Calculated properties

[PBEsol on HSE06 geometries] beta-silicon nitride, Ag_Si center, charge +1, spin 2, about Cs symmetry, nucleus: Ag with 4 N at 2.02 to 2.05 Å, part of the defect, 2.03 Å from the atom with the most spin (remark: transition-metal guests' couplings missed their lab check; the ground state is unsure; the orbital term is left out, and may be large): axial ¹⁰⁷Ag hyperfine coupling b (A∥ = a + 2b) = -2.41 MHz